DFT results

- N₂H₄ on the hydroxylated (0001) surface of hexagonal La₂O₃ carrying 10.0 OH groups per nm², coverage 0.83 per nm², intact: r²SCAN+rVV10 (remark: distant slab atoms move, so it may depend on the cell's size; one of several forms of this termination; the surface is metastable, as it has a lower form; a bond of the surface opens) length of the shortest adsorbate-to-surface N-La bond 2.74 Å, shortest donor-H-to-acceptor distance in N-H···O hydrogen bonds from the adsorbate 1.91 Å, largest change in N-H bond length on adsorption 0.016 Å, largest-magnitude change in N-N bond length on adsorption (signed) 0.006 Å